| formula | case | theory | remark | result |
|---|---|---|---|---|
| amorphous In-Ga oxide (In:Ga = 1:5) | O atom (bonded to 1 In and 2 Ga; 2.79 Å from the defect) at an O vacancy holding two H (charge 0; as two H on metals; the missing O was bonded to 1 In and 3 Ga; nearest metals Ga at 2.1 Å, Ga at 2.1 Å, In at 2.3 Å, Ga at 2.8 Å and In at 3.5 Å) | LAK on r2SCAN geometries | such values missed their lab check; a learned potential made the glass | oxygen-17 quadrupolar coupling C_Q 5.24 MHz |
| CH<sub>3</sub>C(C)C(CH)CH<sub>3</sub>* dissociation into CH<sub>3</sub>C(C)CCH<sub>3</sub>* and CH* on Ru(0001) | - | r2SCAN+rVV10//rev-vdW-DF2 | the same calculation in rev-vdW-DF2 missed its lab check | activation energy from the adsorbed reactant 0.83 eV |
| Mn-doped monoclinic HfO<sub>2</sub> (P21/c) with Mn on 3.12% of cation sites and charge-compensating vacancies on 1.56% of O sites | zero pressure, one Hf<sub>31</sub>MnO<sub>63</sub> SQS | r2SCAN+rVV10 | not checked against measurements | average ion-clamped dielectric constant ε<sub>∞</sub> 4.56 |
| Hf(OMe)4 adsorbed on bare α-MoO3(010) | coverage 0.77 per nm², intact | r2SCAN+rVV10 | - | min. d(Hf–O), adsorbate Hf to surface O 2.42 Å; maximum adsorption-induced Hf–O bond length change 0.072 Å; maximum adsorption-induced C–O bond length change 0.027 Å |
| the gas-phase dissociative ionization e⁻ + SiMe2(SMe) → SiMe2 + SMe⁺ + 2 e⁻ | - | PBE0-D3(BJ)//ωB97X-D3(BJ) | not checked against measurements | 0 K thermochemical limit for the reaction 11.98 eV |
| clean Cu(111) surface | reaction Mo(cht)(CO)3 → C10H7MoO3* + H* (by C-H scission; Mo(cht)(CO)3 = tricarbonyl(cycloheptatriene)molybdenum), 0.88 nm² periodic slab model | r2SCAN+rVV10 | crowded by its periodic images | Bader charge of the reacting Cu atom at the transition state 0.17 e; Bader charge of the reacting C atom at the transition state -0.06 e; Bader charge of the reacting H atom at the transition state -0.14 e |
| hydrolysis of the Sn–O bond in the SnO<sub>2</sub> cluster model Sn(OH)<sub>3</sub>-OSn(OH)<sub>3</sub> by H2O in aqueous solution | no further explicit waters, etchant at 1 mol/L, hydrolysis | r2SCAN-D4/SMD//B3LYP-D4 | this method missed its lab check; the change with temperature is unreliable; the metal has fewer neighbors than in many solids, so may react far more easily than its film; the metal may hold too few waters; ωB97M-V's barriers on metals are below measured ones; forms with a further bridge, which can be much lower, were left out | lg(k/s⁻¹) per bond from Eyring theory in pure H2O at 80 °C 7.1; lg(k/s⁻¹) per bond from Eyring theory in pure H2O at 160 °C 8.0 |
| amorphous Al<sub>2</sub>O<sub>3</sub> surface with an OH density of 7.2 nm⁻² | reaction O-[C3H9Si]* + MoO2Br2 → O-MoOBr2(O[C3H9Si])* at a full inhibitor layer of (dimethylamino)trimethylsilane (bound by SiMe3(NMe2) + H* → SiC3H9* + C2H7N; 2.7 per nm²), surface cell area 1.11 nm², p = 10 Pa | transition-state theory on r2SCAN+rVV10 | not checked against measurements; one patch of a glass that a learned potential made; the slab has a lower form; with estimated vibrations | base-10 logarithm of the Arrhenius A factor for reaction from the adsorbed precursor state in s⁻¹ at 400 °C 13.2 |
| disordered RuO2 layer on Ru(0001), with 3.8 OH per nm² (a model of ruthenium's native oxide) | MoCl5 adsorbed on a full inhibitor layer of (dimethylamino)trimethylsilane (bound by SiMe3(NMe2) + H* → SiC3H9* + C2H7N; 2.5 per nm²), 1.57 nm² cell | transition-state theory on r2SCAN+rVV10 | not checked against measurements; one patch of a glass that a learned potential made; with estimated vibrations | Arrhenius E<sub>a</sub> for molecular desorption at 400 °C 0.57 eV; log10 of the attempt frequency for molecular desorption in s⁻¹ at 400 °C 16.8; log10 of the molecular desorption rate constant in s⁻¹ at 250 °C 11.3; log10 of the molecular desorption rate constant in s⁻¹ at 400 °C 12.6 |
| gas-phase reaction e + Mo(PF<sub>3</sub>)<sub>4</sub> → PF<sub>3</sub>⁺ + Mo(PF<sub>3</sub>)<sub>3</sub> + 2e | - | PBE0-D3(BJ)//ωB97X-D3(BJ) | not checked against measurements | 0 K thermochemical limit for the reaction 12.77 eV |
| amorphous In-Ga-Zn oxide (In:Ga:Zn = 1:2:1) | O atom (bonded to 1 Ga and 3 Zn at 1.92 to 2.05 Å), defect-free, quenched sample 1 | HSE06 on r2SCAN geometries | such values missed their lab check; a learned potential made the glass | oxygen-17 quadrupolar coupling C_Q 1.47 MHz |
| single Mo adatom at an Co-substituted close-packed step of Mo(110), with every second edge atom replaced by Co | - | r2SCAN+rVV10 | this method missed its lab check on metal adatoms; the added element's arrangement is assumed | adsorption energy at the step foot, relative to the free atom (negative = bound) -5.392 eV |
| gaseous OsCl3⁻ | quintet, anion of: osmium trichloride | ωB97X-D3(BJ) | - | Os Hirshfeld charge 0.09 e; Hirshfeld charge per Cl atom -0.36 e; Hirshfeld spin population on the Os atom 3.24; Hirshfeld spin population on each Cl atom 0.25 |
| MFM capacitor of tetragonal (P4mm) KNbO<sub>3</sub> (001) with its Ni-terminated NiAl(001) top and bottom electrodes shorted | abrupt interfaces, CsCl-type NiAl strained to match a single-domain, NbO<sub>2</sub>-terminated film of 17 cation planes | r2SCAN+rVV10 | not checked against measurements | minimum in-plane principal strain applied to the electrode to match the film (positive for tension) -1.7 %; upper principal value of the electrode's lattice-mismatch strain when fitted to the film (positive if stretched) -1.7 % |
| NH* + O* → OH* + N* on Rh(111) | - | RPBE//rev-vdW-DF2 | - | energy barrier measured from the isolated adsorbed reactants 1.57 eV |
| post-reaction complex of the ligand exchange Co(CH<sub>2</sub>CHCH<sub>2</sub>)(CO)<sub>3</sub> + AlH<sub>3</sub> → CoH(CO)<sub>3</sub> + AlH<sub>2</sub>(CH<sub>2</sub>CHCH<sub>2</sub>) in the gas phase | singlet spin state | ωB97X-D3(BJ) | - | Al–C distance (bond formed in the reaction) 1.96 Å; Mayer bond order (MBO) of the Al–C bond created during the reaction 1.04 |
| sixth transition state in the aqueous cleavage of the Si-N bond of Si(NH2)2(OH)-NHSiH3 (a cluster model of silicon nitride) by water (helped by H2PO4⁻) | 3 further explicit waters, etchant at 1 mol/L, associative path; at this point: H transfer | ωB97M-V/SMD//B3LYP-D4 | - | Wiberg bond index of the Si–N bond to the leaving group 0.77; IAO-derived charge of the silicon center 1.79 e; partial charge on the leaving nitrogen from intrinsic atomic orbital analysis -1.18 e |
| alpha-quartz SiO<sub>2</sub> | Ir<sub>i</sub>, total spin moment of 1 μB in the 0 charge state and 0 μB in the -1 charge state | DD-r2SCAN | - | (0/1-) CTL above the VBM 7.30 eV; (0/1-) CTL below the CBM 3.28 eV |
| gas-phase ligand-exchange reaction MoCl<sub>4</sub> + SiH<sub>3</sub>N(CH<sub>3</sub>)<sub>2</sub> → Mo(N(CH<sub>3</sub>)<sub>2</sub>)Cl<sub>3</sub> + SiH<sub>3</sub>Cl | - | ωB97M-V//ωB97X-D3(BJ) | - | Eckart tunnelling factor κ at 100 °C for the highest TS 1; Eckart tunnelling factor κ at 200 °C for the highest TS 1; Eckart tunnelling factor κ at 300 °C for the highest TS 1; Eckart tunnelling factor κ at 400 °C for the highest TS 1 |
| H-capped GaP(001)-2×2 | neutral Zn atom on Ga's site, a single H on every dimer, surface cell of 1.18 nm² | RPBE//r2SCAN+rVV10 | r2SCAN+rVV10 missed its lab check | segregation energy from the tenth atomic layer to the second atomic layer (negative if favourable) -0.22 eV; segregation energy from the tenth atomic layer to the fourth atomic layer (negative if favourable) -0.21 eV; segregation energy from the tenth atomic layer to the sixth atomic layer (negative if favourable) -0.01 eV; segregation energy from the tenth atomic layer to the eighth atomic layer (negative if favourable) -0.03 eV |
| bare monoclinic HfO2(-111) | ordered monolayer of the amine C4H11N (R-NH2 → RNH2*, R = butyl), 4.58 molecules per nm², 2 per cell | rev-vdW-DF2 | not checked against measurements | ΔE<sub>rxn</sub> per molecule (vs uncoated surface + gas, negative if favourable) -1.37 eV; ΔE<sub>rxn</sub> per unit area (vs uncoated surface + gas, negative if exothermic) -6.3 eV/nm² |
| isolated neutral P–Y atom pair | lowest potential curve found, separated-atom asymptote set to zero | scalar-relativistic Hartree-Fock | not checked against measurements | interaction energy at a separation of 0.2 Å 10806.0 eV; interaction energy at a separation of 0.25 Å 6630.1 eV; interaction energy at a separation of 0.3 Å 4323.3 eV; interaction energy at a separation of 0.35 Å 2983.1 eV; interaction energy at a separation of 0.4 Å 2156.4 eV; interaction energy at a separation of 0.45 Å 1588.3 eV |
| an intermediate of the gas-phase ligand exchange Ir(MeCp)(chd) + AlCl3 → Ir(chd)Cl + Al(MeCp)Cl2 | singlet, with both the old and the new bonds; chd: 1,3-cyclohexadiene | PBE0-D3(BJ)//ωB97X-D3(BJ) | not checked against measurements | relative enthalpy ΔH at 298 K (isolated reactants taken as zero) -17.2 kJ mol⁻¹ |
| an antiparallel bilayer of HfS2 on ZrS2 midway between AbC AcB and AbC BaC stacking | sites lettered from the bottom, anions in capitals, strained to a common lattice | rev-vdW-DF2 | not checked against measurements; sensitive to the choice of valence shells | relative energy ΔE (reference: AbC AcB stacking) 12.97 meV per unit cell; vdW gap d<sub>vdW</sub> (atomic plane to atomic plane) 3.087 Å |
| amorphous Ta<sub>2</sub>O<sub>5</sub> surface with an OH density of 4.7 nm⁻² | bis(ethylcyclopentadienyl)ruthenium adsorbed on a full inhibitor layer of bis(dimethylamino)dimethylsilane (bound by SiMe2(NMe2)2 + H* → SiC4H12N* + C2H7N; 3.1 per nm²), surface cell area 1.27 nm², p = 10 Pa | transition-state theory on rev-vdW-DF2//r2SCAN+rVV10 | not checked against measurements; one patch of a glass that a learned potential made; the slab has a lower form; with estimated vibrations | log10(θ) at adsorption-desorption equilibrium for the intact molecule, 250 °C, reactions ignored -10.0 |
| dissociation of SiCl<sub>3</sub>(OAc)⁻ into SiCl<sub>2</sub>(OAc) and Cl⁻ in the gas phase | - | ωB97M-V//ωB97X-D3(BJ) | not checked against measurements | fragmentation energy at 0 K 1.77 eV |
| monoclinic (P21/c) Hf0.5Zr0.5O2 with Al on 12.5% of the cation sites and compensating vacancies on 3.12% of the O sites | clamped to the polar phase's (001) plane at 0% biaxial strain, in its own lowest orientation, one quasi-random Hf14Zr14Al4O62 cell | r2SCAN+rVV10 | not checked against measurements | tr(ε^S)/3 (static, relative) 17.9; ε<sub>⊥</sub> at constant strain (long axis ∥ film normal, twofold axis in the film plane) 15.5; average ion-clamped dielectric constant ε<sub>∞</sub> 4.55; minimum principal static dielectric constant (clamped, constant strain) 15.5; intermediate principal clamped static permittivity ε^S 18.9; highest principal static k value at fixed strain 19.5 |
| cyclopentadienyl adlayer on Si-terminated Mo<sub>5</sub>Si<sub>3</sub>(110) | periodic surface cell of 1.01 square nanometres | rev-vdW-DF2 | not checked against measurements; at best metastable in rev-vdW-DF2 | adsorbate formation energy averaged over the layer, 6.0 nm⁻², with chemical potentials set by CH<sub>4</sub>(g) and H<sub>2</sub>(g) 6.11 eV |
| CCHCHCC* → CHCHC* + C2* on Al/Sc-terminated Al<sub>3</sub>Sc(111) | - | optB88-vdW//rev-vdW-DF2 | the same calculation in rev-vdW-DF2 missed its lab check; the surface itself rearranges | activation energy from the adsorbed reactant 0.87 eV |
| amorphous In-Zn oxide (In:Zn = 5:1) | O atom (bonded to 3 In; 2.75 Å from the defect) at interstitial H (charge +1; as a hydroxyl; nearest metals In at 2.4 Å, In at 2.5 Å, In at 2.6 Å, In at 2.8 Å and In at 3.3 Å) | r2SCAN meta-GGA | such values missed their lab check; a learned potential made the glass | oxygen-17 quadrupolar coupling C_Q 5.29 MHz; quadrupolar asymmetry 0.33 |
| HfO2/SiO2 on Si(110) | mean line of the regular Si atoms inside the amorphous SiO2 on the channel's lower face in a stack | PBEsol ΔSCF on HSE06 geometries | one small model of the interface; includes this model's interface dipole | Si 2p core-level binding energy referenced to the VBM of silicon and calibrated against one experimental peak 102.62 eV |
| amorphous InGaZnO4 (cooled at 3 K/ps) | H atom (neighbours Ga at 1.59 Å (which has 3 O), Zn at 1.84 Å (4 O); nearest O at 2.49 and 2.59 Å) at an O vacancy holding one H (charge -1; as H on metal; the missing O was bonded to 2 Ga and 2 Zn; nearest metals Zn at 1.3 Å, Zn at 1.6 Å, Ga at 2.3 Å, In at 2.8 Å and Ga at 3.2 Å) | LAK on r2SCAN geometries | such values missed their lab check, which had only other elements; a learned potential made the glass; it may ionize in a larger cell; metals trap two of the electrons, and in HSE06 such forms are almost never as stable as charge +1 | nuclear quadrupole coupling constant C_Q of ²H 0.089 MHz; quadrupolar asymmetry 0.05 |